{"compound": "triclinic C12H12CoN10O10S2", "space_group": "No. 2", "method": "r2SCAN+rVV10", "G [GPa]": 7.9, "modulus of elasticity [GPa]": 20.7, "Poisson's ratio": 0.31, "D_calc [g/cc]": 1.94, "B [GPa]": 16.1, "universal elastic anisotropy (AU)": 2.3}
{"compound": "Ba2ZrMoO6", "space_group": "I4/mmm", "method": "r2SCAN+U", "G [GPa]": 88.6, "modulus of elasticity [GPa]": 226, "Poisson's ratio": 0.28, "D_calc [g/cc]": 6.50, "B [GPa]": 168, "universal elastic anisotropy (AU)": 0.49}
{"compound": "cubic Co5FeS8", "space_group": "No. 216", "method": "r2SCAN meta-GGA", "G [GPa]": 54.2, "modulus of elasticity [GPa]": 139, "Poisson's ratio": 0.28, "D_calc [g/cc]": 4.73, "B [GPa]": 106, "universal elastic anisotropy (AU)": 0.12}
{"compound": "Zr2Rh3Pt3", "space_group": "Pmmm", "method": "r2SCAN meta-GGA", "G [GPa]": 122, "modulus of elasticity [GPa]": 314, "Poisson's ratio": 0.28, "D_calc [g/cc]": 14.3, "B [GPa]": 238, "universal elastic anisotropy (AU)": 0.23}